DFT results

| crystal | symmetry | functional | result |
|---|---|---|---|
| AlScSe3 | Pnma | r2SCAN+rVV10 | electron mass (along b) 1.1 m_e; electron mass (along a) 2.0 m_e; electron mass (along c) 3.5 m_e |
| AuPdPt2Sc4 | R-3m | r2SCAN meta-GGA | wavelength (dip in reflectance) 440 nm; reflectance (dip in reflectance) 18 % |
| AlCuGaZr | Pmmm | r2SCAN meta-GGA | elastic constant (C11) 215 GPa; elastic constant (C12) 83.8 GPa; elastic constant (C13) 69.9 GPa; elastic constant (C22) 203 GPa; elastic constant (C23) 84.8 GPa; elastic constant (C33) 197 GPa |
| Ag4La5Rh | P4/mmm | r2SCAN meta-GGA | electrons per atom (filled shells, Ag 4d) 9.7; band centre from the Fermi level (filled shells, Ag 4d) -5.10 eV |
| AmCuRaS3 | Cmcm | r2SCAN meta-GGA | formation energy -1.8 eV/atom |
| Sc2O3 (scandium oxide) | Pna21 | r2SCAN meta-GGA | mean Bader charge (Sc) 2.08 e; mean Bader charge (O) -1.39 e |
| BeF12Rb2Zn3 | R-3m | r2SCAN meta-GGA | field gradient Vzz (Rb) -0.10 ×10²¹ V/m²; field gradient's asymmetry (Rb) 0.00; quadrupole coupling size (Rb) 0.319 MHz; highest NQR line (Rb) 0.160 MHz; field gradient Vzz (Zn) 1.37 ×10²¹ V/m²; field gradient's asymmetry (Zn) 0.50 |
| double perovskite InO6Sr2Ta | - | r2SCAN meta-GGA | electrons per atom (filled shells, In 5s) 0.5; band centre from the valence band top (filled shells, In 5s) -5.13 eV; electrons per atom (filled shells, In 5p) 0.7; band centre from the valence band top (filled shells, In 5p) -3.13 eV; electrons per atom (filled shells, Ta 5d) 2.4; band centre from the valence band top (filled shells, Ta 5d) -3.16 eV |
| Ce2N5TiY | Cmc21 | r2SCAN meta-GGA | energy above hull 81 meV/atom; cohesive energy 6.16 eV/atom; density 6.19 g/cm³ |
| Na3PaF8 (sodium octafluoroprotactinate(V)) | Pm-3m | r2SCAN meta-GGA | field gradient Vzz (Na) 0.198 ×10²¹ V/m²; field gradient's asymmetry (Na) 0.00; quadrupole coupling size (Na) 0.499 MHz; highest NQR line (Na) 0.249 MHz; field gradient Vzz (Pa) 0.00 ×10²¹ V/m²; field gradient Vzz (F) 4.60 ×10²¹ V/m² |
| Ge4Hf2Ni4Zr | Immm | r2SCAN meta-GGA | interband ε2 (0.5 eV) 46; interband ε2 (0.75 eV) 32; interband ε2 (1 eV) 29; interband ε2 (1.25 eV) 29; interband ε2 (1.5 eV) 25; interband ε2 (2 eV) 20 |
| CuSn(BO3)2 | P-1 | r2SCAN+U | sizes of spin moments (with spin-orbit coupling, Cu) 0.77 μB |